an O vacancy near the interface of SiO2 on the polar faces of 4H-SiC (model 3) (1.9 Å into the amorphous SiO2 from interface 1, the Si face, (0001), of 4H-SiC against SiO2, total charge 0, reaction: Si-Si + H2 → Si-H + H-Si) was studied in HSE06 (remark: one path at one site in one model; not checked against measurements), where its energy of the transition state relative to the neutral site alone and H2 in the gas equals 1.91 eV and its energy of the final state relative to the neutral site alone and H2 in the gas equals -0.73 eV.